{"compound": "Cd₂Zn₂S₃Se", "space_group": "P3m1", "system": "aluminum replacing cadmium (Al_Cd) (next to 1 S and 3 Se), 1 in 8", "method": "GGA-PBEsol", "lattice constant a [Å]": 3.970, "unit-cell parameter c [Å]": 13.23, "⟨d⟩ from the doped site to its 4 NNs [Å]": 2.387, "change in cell volume per atom [%]": -0.060}
{"compound": "ordered Hf₀.₅Zr₀.₅N", "space_group": "P1̄", "system": "scandium replacing zirconium (Sc_Zr), 1 in 8", "method": "r²SCAN", "lattice constant a [Å]": 3.215, "unit-cell parameter b [Å]": 5.564, "unit-cell parameter c [Å]": 5.587, "⟨d⟩ from the doped site to its 6 NNs [Å]": 2.267, "change in cell volume per atom [%]": -0.423}